Computed values

compound; space group; case; functional; remark; result
Pd5ZnSe; P4/mmm, tetragonal; r2SCAN-relaxed structure; LAK; -; "a-axis ρ₀λ figure of merit in the constant-mean-free-path approximation 28.2 ×10⁻¹⁶ Ω m²; ρλ along the c axis at constant λ 20.5 ×10⁻¹⁶ Ω m²; resistivity times electron mean free path (same λ for all states, from the directional mean of the conductivity) 25.0 ×10⁻¹⁶ Ω m²"
Pd3Bi2S2; C2/m; r2SCAN structure, axes c < b < a; PBEsol; -; resistivity times electron mean free path (same λ for all states, from the directional mean of the conductivity) 24.5 ×10⁻¹⁶ Ω m²
Hf2PdH2; I4/mmm, tetragonal; r2SCAN-relaxed structure; LAK; -; "a-axis ρ₀λ figure of merit in the constant-mean-free-path approximation 8.64 ×10⁻¹⁶ Ω m²; ρλ along the c axis at constant λ 8.24 ×10⁻¹⁶ Ω m²; resistivity times electron mean free path (same λ for all states, from the directional mean of the conductivity) 8.50 ×10⁻¹⁶ Ω m²"
Cu2Sb; P4/nmm; r2SCAN structure; PBEsol; -; "a-axis ρ₀λ figure of merit in the constant-mean-free-path approximation 10.6 ×10⁻¹⁶ Ω m²; ρλ along the c axis at constant λ 13.0 ×10⁻¹⁶ Ω m²; resistivity times electron mean free path (same λ for all states, from the directional mean of the conductivity) 11.3 ×10⁻¹⁶ Ω m²"
Au2HfAl; Fm-3m, cubic; r2SCAN-relaxed structure; PBEsol; the lattice has imaginary phonons at 295 K in one or more functionals; ρ₀λ product (constant mean free path approximation) 13.5 ×10⁻¹⁶ Ω m²
MgAl2; I41/amd, tetragonal; r2SCAN-relaxed structure; HSE06; -; "a-axis ρ₀λ figure of merit in the constant-mean-free-path approximation 7.27 ×10⁻¹⁶ Ω m²; ρλ along the c axis at constant λ 8.26 ×10⁻¹⁶ Ω m²; resistivity times electron mean free path (same λ for all states, from the directional mean of the conductivity) 7.58 ×10⁻¹⁶ Ω m²"
monoclinic TaS3; P21/m, monoclinic; r²SCAN geometry, b < a < c setting; r2SCAN with spin–orbit coupling; without dispersion, so weakly bound layers or chains may lie too far apart; resistivity times electron mean free path (same λ for all states, from the directional mean of the conductivity) 66.9 ×10⁻¹⁶ Ω m²
LiPt; P-6m2; -; TASK; not checked against measurements; "a-axis ρ₀λ figure of merit in the constant-mean-free-path approximation 7.03 ×10⁻¹⁶ Ω m²; ρλ along the c axis at constant λ 40.0 ×10⁻¹⁶ Ω m²; directionally averaged resistivity–mean free path product, constant-λ approximation 9.69 ×10⁻¹⁶ Ω m²"
IrIn2; Fddd; r2SCAN structure, axes a < b < c; r2SCAN with spin–orbit coupling; -; "a-axis ρ₀λ figure of merit in the constant-mean-free-path approximation 13.1 ×10⁻¹⁶ Ω m²; product of bulk resistivity and electron mean free path for current along b, with constant mean free path 17.0 ×10⁻¹⁶ Ω m²; ρλ along the c axis at constant λ 18.1 ×10⁻¹⁶ Ω m²; resistivity times electron mean free path (same λ for all states, from the directional mean of the conductivity) 15.8 ×10⁻¹⁶ Ω m²"
LuPdAl; P-62m, hexagonal; -; TASK; "not checked against measurements; the lattice has imaginary phonons at 295 K in one or more functionals"; "a-axis ρ₀λ figure of merit in the constant-mean-free-path approximation 16.5 ×10⁻¹⁶ Ω m²; ρλ along the c axis at constant λ 7.61 ×10⁻¹⁶ Ω m²; directionally averaged resistivity–mean free path product, constant-λ approximation 11.9 ×10⁻¹⁶ Ω m²"
InBi; P4/nmm, tetragonal; r2SCAN-relaxed structure; r²SCAN; without dispersion, so weakly bound layers or chains may lie too far apart; "a-axis ρ₀λ figure of merit in the constant-mean-free-path approximation 31.5 ×10⁻¹⁶ Ω m²; ρλ along the c axis at constant λ 43.9 ×10⁻¹⁶ Ω m²; resistivity times electron mean free path (same λ for all states, from the directional mean of the conductivity) 34.8 ×10⁻¹⁶ Ω m²"
Ba5Ga5Pb; P-6m2; r2SCAN structure; HSE06; -; "a-axis ρ₀λ figure of merit in the constant-mean-free-path approximation 34.4 ×10⁻¹⁶ Ω m²; ρλ along the c axis at constant λ 44.5 ×10⁻¹⁶ Ω m²; resistivity times electron mean free path (same λ for all states, from the directional mean of the conductivity) 37.2 ×10⁻¹⁶ Ω m²"
Heusler LiPd2Ge; Fm-3m, cubic; r2SCAN-relaxed structure; PBEsol; the lattice has imaginary phonons at 295 K in one or more functionals; ρ₀λ product (constant mean free path approximation) 7.88 ×10⁻¹⁶ Ω m²
S phase (Al2CuMg); -; structure optimized with r2SCAN, axes chosen so that b > c > a; PBEsol; -; "a-axis ρ₀λ figure of merit in the constant-mean-free-path approximation 11.1 ×10⁻¹⁶ Ω m²; product of bulk resistivity and electron mean free path for current along b, with constant mean free path 15.9 ×10⁻¹⁶ Ω m²; ρλ along the c axis at constant λ 10.4 ×10⁻¹⁶ Ω m²; resistivity times electron mean free path (same λ for all states, from the directional mean of the conductivity) 12.0 ×10⁻¹⁶ Ω m²"
Rh5B4; P63/mmc; r2SCAN structure; PBEsol; -; "a-axis ρ₀λ figure of merit in the constant-mean-free-path approximation 16.3 ×10⁻¹⁶ Ω m²; ρλ along the c axis at constant λ 14.4 ×10⁻¹⁶ Ω m²; resistivity times electron mean free path (same λ for all states, from the directional mean of the conductivity) 15.6 ×10⁻¹⁶ Ω m²"
B2 RuAl; Pm-3m, cubic; -; LAK; not checked against measurements; ρ₀λ product (constant mean free path approximation) 5.58 ×10⁻¹⁶ Ω m²
C15b ZrCu5; -; r2SCAN-relaxed structure; HSE06; -; ρ₀λ product (constant mean free path approximation) 11.0 ×10⁻¹⁶ Ω m²
ZrCo3B2; P6/mmm, hexagonal; -; TASK; "not checked against measurements; the lattice has imaginary phonons at 295 K in one or more functionals"; "a-axis ρ₀λ figure of merit in the constant-mean-free-path approximation 23.3 ×10⁻¹⁶ Ω m²; ρλ along the c axis at constant λ 5.60 ×10⁻¹⁶ Ω m²; directionally averaged resistivity–mean free path product, constant-λ approximation 11.3 ×10⁻¹⁶ Ω m²"
LaRhGe3; I4mm, tetragonal; r2SCAN-relaxed structure; r²SCAN; -; "a-axis ρ₀λ figure of merit in the constant-mean-free-path approximation 20.6 ×10⁻¹⁶ Ω m²; ρλ along the c axis at constant λ 17.7 ×10⁻¹⁶ Ω m²; resistivity times electron mean free path (same λ for all states, from the directional mean of the conductivity) 19.5 ×10⁻¹⁶ Ω m²"
Ca3Pd2; R-3, rhombohedral; r2SCAN-relaxed structure; HSE06; -; "a-axis ρ₀λ figure of merit in the constant-mean-free-path approximation 31.1 ×10⁻¹⁶ Ω m²; ρλ along the c axis at constant λ 24.6 ×10⁻¹⁶ Ω m²; resistivity times electron mean free path (same λ for all states, from the directional mean of the conductivity) 28.6 ×10⁻¹⁶ Ω m²"
AgO; P42/mmc, tetragonal; r2SCAN-relaxed structure; PBEsol; -; "a-axis ρ₀λ figure of merit in the constant-mean-free-path approximation 21.4 ×10⁻¹⁶ Ω m²; ρλ along the c axis at constant λ 12.4 ×10⁻¹⁶ Ω m²; resistivity times electron mean free path (same λ for all states, from the directional mean of the conductivity) 17.2 ×10⁻¹⁶ Ω m²"
Hf2NiP; P21/m, monoclinic; r²SCAN geometry, b < a < c setting; LAK; -; resistivity times electron mean free path (same λ for all states, from the directional mean of the conductivity) 20.2 ×10⁻¹⁶ Ω m²
Ni2ScAl; Fm-3m; -; TASK; not checked against measurements; ρ₀λ product (constant mean free path approximation) 9.00 ×10⁻¹⁶ Ω m²
BaIr2B2; I4/mmm, tetragonal; r2SCAN-relaxed structure; r²SCAN; -; "a-axis ρ₀λ figure of merit in the constant-mean-free-path approximation 23.1 ×10⁻¹⁶ Ω m²; ρλ along the c axis at constant λ 42.5 ×10⁻¹⁶ Ω m²; resistivity times electron mean free path (same λ for all states, from the directional mean of the conductivity) 27.3 ×10⁻¹⁶ Ω m²"